Calculated properties

At the r²SCAN level, Rb4OSe (space group P4/mmm) shows a wavenumber of the lowest-lying optical phonon at the Brillouin zone centre (negative if imaginary) of 30.74 cm-1, an ε∞ (isotropic average) of 3.225 and an isotropically averaged refractive index n(λ → ∞) of 1.796.

According to PET-OMAD-S (machine-learned potential), trigonal Cd₂Zn₂S₃Te (space group P3m1) has a cell volume per atom of 24 Å3/atom.

According to GGA-PBEsol, tetragonal CoCu₅ (space group P4/mmm) (on the lattice of CoPt5) has a wavenumber of the lowest-lying optical phonon at the Brillouin zone centre (negative if imaginary) of 52.19 cm-1.

At the PBEsol+D3(BJ) level, monoclinic Sr₂AlGeP (space group P2₁/m) (remark: doubtful: it includes the strain energy of another functional's geometry) shows a ΔEf of -0.8 eV per atom.

At the DD-PBE0 level, cubic RbLiO (space group F4̄3m) shows a computed electronic band gap of 4.0 eV.

At the PBEsol+SOC level, tetragonal SrCo₂As₂ (space group I4/mmm) shows an electronic DOS in a window of about ±0.2 eV centered on the Fermi energy of 0.635 states/eV per atom, a maximum site-projected spin moment of 0.560 μ_B and a largest absolute orbital contribution to an atom's magnetic moment of 0.024 μ_B.

At the GGA-PBEsol level, BaTiO3 (space group C2221) shows an ε∞ (isotropic average) of 5.822 and an isotropically averaged refractive index n(λ → ∞) of 2.413. Experiment gives BaTiO3 (P4mm) an electronic permittivity of 5.76 (approximate, square of visible refractive index 2.4). Experiment gives BaTiO3 (perovskite) a refractive index of 2.4 (single crystal, n0).

At the GGA-PBEsol level, AgZn3InTe5 (space group P1) shows a wavenumber of the lowest-lying optical phonon at the Brillouin zone centre (negative if imaginary) of 32.06 cm-1.

According to r2SCAN+SOC, trigonal VTi₂SiC₄ (space group P3m1) has an electronic DOS in a window of about ±0.2 eV centered on the Fermi energy of 0.321 states/eV per atom.

At the r²SCAN level, LaAuSi2 (space group R-3m) shows a ΔEf of -0.5 eV per atom.

At the r²SCAN level, tetragonal TiZn₂Si (space group P4/mmm) (+1% biaxial strain in the (001) plane) shows a wavenumber of the lowest-lying optical phonon at the Brillouin zone centre (negative if imaginary) of 153.9 cm-1.

At the vdW-DF2 level, hexagonal LaPtGa (space group P6₃/mmc) shows an electronic DOS in a window of about ±0.2 eV centered on the Fermi energy of 0.812 states/eV per atom.